zinc blende Zn0.67Mg0.33O with uncompensated vacancies on 2.08% of the O sites, zero stress, one Zn$_{32}$Mg$_{16}$O$_{47}$ special quasirandom structure (SQS)
functional: HSE06 on r2SCAN+rVV10 geometries
remark: not checked against measurements
energy difference from the wurtzite phase, E − E$_{wurtzite}$: 32.8 meV per formula unit

zinc blende Ga$_{0.75}$Sc$_{0.25}$N doped with 4.17% In on the cation sites, zero stress, one Ga$_{34}$Sc$_{12}$In$_2$N$_{48}$ special quasirandom structure (SQS)
functional: HSE06 on r2SCAN+rVV10 geometries
remark: not checked against measurements
energy difference from the wurtzite phase, E − E$_{wurtzite}$: 58.2 meV per formula unit

layered hexagonal (held flat) ZnO with Be on 25% of the cation sites, stress-free, one quasi-random Zn36Be12O48 cell
functional: PBEsol
remark: not checked against measurements
energy difference from the wurtzite phase, E − E$_{wurtzite}$: 183.9 meV per formula unit

h-BN-like AlN constrained to flat layers with 41.7% cation-site Sc forming continuous columns along [0001], unstrained Al$_{28}$Sc$_{20}$N$_{48}$ supercell
functional: r2SCAN
remark: not checked against measurements
energy difference from the wurtzite phase, E − E$_{wurtzite}$: 83.8 meV per formula unit

rs-Al$_{0.67}$Sc$_{0.33}$N with 4.17 cation% Gd, zero stress, one Al$_{30}$Sc$_{16}$Gd$_2$N$_{48}$ special quasirandom structure (SQS)
functional: PBEsol
remark: the same calculation in r2SCAN+rVV10 missed its lab check
energy difference from the wurtzite phase, E − E$_{wurtzite}$: 77.1 meV per formula unit

zinc blende Al$_{0.75}$Sc$_{0.25}$N doped with 12.5% Gd on the cation sites, zero stress, one Al$_{30}$Sc$_{12}$Gd$_6$N$_{48}$ special quasirandom structure (SQS)
functional: r2SCAN+rVV10
remark: not checked against measurements
energy difference from the wurtzite phase, E − E$_{wurtzite}$: 113.7 meV per formula unit

layered hexagonal (held flat) AlN with Zn on 25% of the cation sites and V on 12.5% of the cation sites, stress-free, one quasi-random Al30Zn12V6N48 cell
functional: LDA
remark: not checked against measurements
energy difference from the wurtzite phase, E − E$_{wurtzite}$: 149.4 meV per formula unit

B1-phase AlN with Mg occupying 33.3% and V occupying 16.7% of cation sites, zero stress, one Al$_{24}$Mg$_{16}$V$_8$N$_{48}$ special quasirandom structure (SQS)
functional: r2SCAN
remark: the same calculation in r2SCAN+rVV10 missed its lab check
energy difference from the wurtzite phase, E − E$_{wurtzite}$: 88.7 meV per formula unit

zb-GaN:Zn,Zr with Zn on 8.33% and Zr on 8.33% of cation sites, zero stress, one Ga$_{40}$Zn$_4$Zr$_4$N$_{48}$ special quasirandom structure (SQS)
functional: r2SCAN+rVV10
remark: not checked against measurements
energy difference from the wurtzite phase, E − E$_{wurtzite}$: 9.7 meV per formula unit

B1-phase AlN with Li occupying 4.17% and Ti occupying 8.33% of cation sites, zero stress, one Al$_{42}$Ti$_4$Li$_2$N$_{48}$ special quasirandom structure (SQS)
functional: r2SCAN
remark: the same calculation in r2SCAN+rVV10 missed its lab check
energy difference from the wurtzite phase, E − E$_{wurtzite}$: 252.1 meV per formula unit

Mg/Hf co-substituted Al$_{0.67}$Sc$_{0.33}$N in the layered hexagonal phase, kept flat, with cation-site fractions of 8.33% and 8.33%, respectively, zero stress, one Al$_{24}$Sc$_{16}$Hf$_4$Mg$_4$N$_{48}$ special quasirandom structure (SQS)
functional: r2SCAN+rVV10
remark: not checked against measurements
energy difference from the wurtzite phase, E − E$_{wurtzite}$: 21.5 meV per formula unit

rs-Al$_{0.75}$Sc$_{0.25}$N with 8.33 cation% Ga, zero stress, one Al$_{32}$Sc$_{12}$Ga$_4$N$_{48}$ special quasirandom structure (SQS)
functional: r2SCAN+rVV10
remark: this method missed its lab check
energy difference from the wurtzite phase, E − E$_{wurtzite}$: 201.5 meV per formula unit